r2SCAN+U gives Li2CrF4 (I-4) a largest atomic moment of 3.04 μB, a magnetisation of 0.54 T and a lead of parallel spins over the best other order of 3 meV per magnetic atom.
r2SCAN meta-GGA predicts that Sr$_2$SbBr (R$\bar{3}$m) has a net moment of 0.0 μB per atom.
r2SCAN meta-GGA predicts that SnRhBa (P4/nmm) has a density of 6.82 g/cm³, a cohesive energy of 4.22 eV/atom and a states at Fermi level of 0.87 per eV per atom.
r2SCAN meta-GGA gives MnLiNaO$_2$ (P$\bar{4}$m2) an energy of formation of -1.8 eV per atom.
r2SCAN meta-GGA predicts that AgBa$_3$ (P6$_3$/mmc) has a net moment of 0.0 μB per atom.
DFT (PBE) gives Hf2Nb2C2Te3 (P-6m2) a volume of 21 Å³ per atom.
r2SCAN meta-GGA predicts that PbCdRh$_3$S$_2$ (R$\bar{3}$m) has a theoretical band gap of 0.0 eV.
r2SCAN meta-GGA gives PbSb2O6-type MnSb$_2$O$_6$ an energy of formation of -1.6 eV per atom.